First-principles data

The etch step (*O)2SiF(OH) + HCl(g) → (*O)SiClF(OH) + *OH (HCl breaking the Si-O back bond) on amorphous SiO$_2$ surface with 4.1 OH nm⁻² (site with one Si atom initially bonded to one F (1.59 Å) and three O (1.59, 1.61, 1.63 Å), 1.45 nm² surface cell) was studied in ωB97M-V//r2SCAN+rVV10 with a CCSD(T) cluster correction (remark: r2SCAN+rVV10 missed its lab check on barriers; one patch of a glass that a learned potential made; one site of one small amorphous model; the reference surface relaxed to a lower form; the surface is metastable, as it has a lower form), where its activation barrier (from the adsorbed state) equals 1.44 eV, its transition-state energy (relative to the separated reactants) equals 1.03 eV and its reverse barrier equals 0.64 eV. Within HSE06-D3(BJ)//r2SCAN+rVV10 with a ωB97M-V cluster correction, the reaction Si2H5* + H* → SiH2* + SiH4(g) (elimination from an adsorbed fragment; the group's SiH3 leaves with the other site's H, and its Si atom bonds to that site) at two bonded surface atoms (Si-Si2H5 and Si-H) on otherwise passivated Si(110):H surface (simulation cell of area 1.25 nm²) (remark: not checked against measurements; a lower path may exist) is found to have an activation barrier of 2.98 eV and a reverse barrier (from the adsorbed products) of 1.42 eV.